DFT results

r²SCAN+rVV10 run on ZnEt2 adsorbed on zinc-blende ZnS(110), with one H2S for each top Zn, a third of them split into SH and H, molecular adsorption, coverage 0.82 nm⁻² finished: nearest nonbonded approach of adsorbate Zn to surface S = 3.02 Å, largest adsorption-induced change in Zn-C bond length = 0.019 Å